Computed values

At the Stillinger-Weber (force field) level, Hg3S2Se (space group P-4m2) shows a volume of 26.1 Å³/atom. According to DFT-HSE06, Mg2CdS2Te (space group Cmc21) has a volume of 26.5 Å³/atom. At the DFT-PBEsol level, TaTi5C2 (space group Pm) shows a density of 6.447 g/cm³, a mean distance to the nearest neighbour of 2.087 Å, a lattice constant a of 3.067 Å, a lattice constant b of 4.155 Å, a lattice constant c of 8.981 Å and a β of the conventional cell of 90.23 °. According to DFT-r2SCAN, CoRuNi2 (space group Pmm2) (Pmm2 order) (remark: doubtful: it includes the strain energy of another functional's geometry) has an energy of formation of 0.13 eV/atom. According to MS-PBEl, ZnAg3 (space group Pm-3m) has a volume of 16.4 Å³/atom. At the DFT (LDA) level, NaSbF6 (space group Fm-3m) (remark: doubtful) shows a hole mass (harmonic mean over directions) of 4.231 m_e. According to PET-MAD-S 1.6 (machine-learned potential), ordered ZnS0.25Te0.75 (space group R3m) has a volume of 26.2 Å³/atom. According to PET-MAD-S 1.6 (machine-learned potential), Ba2SeH2 (space group I4/mmm) (uniaxial [100] strain of +1.6%, laterally clamped) has an energy relative to the unstrained cell of 1.500 meV/atom and a uniaxial stress, positive in tension of 1.242 GPa. According to DFT (LDA), MgZnHg2Te4 (space group I-42m) has a volume of 31.5 Å³/atom. At the SCAN+rVV10 level, Ti4NbN5 (space group I4/mmm) (in the Ti4CrN5 lattice) shows a density of states within about 0.2 eV of the Fermi level of 0.384 states/eV per atom. According to OFR2, NbSn (space group I4/mmm) (+1.6% uniaxial deformation along [001]) has a density of states within about 0.2 eV of the Fermi level of 0.747 states/eV per atom and a mean Fermi velocity of 3.485 10⁵ m/s. At the MACE-MPA-0 (machine-learned potential) level, Ti4AuAsO2 (space group P-6m2) (remark: doubtful: it relaxed to a cell whose proportions differ from the given one's by over 8%) shows a volume of 13.1 Å³/atom.